HfCoAl5 [P4/mmm, No. 123]
functional: PET-OMat-S (machine-learned potential)
arithmetic mean of the Voigt and Reuss shear moduli: 75.14 GPa
Hill-averaged Young's modulus: 184.2 GPa
elastic modulus C11: 217.1 GPa
elastic modulus C12: 52.28 GPa
elastic modulus C13: 59.73 GPa
elastic modulus C33: 230.6 GPa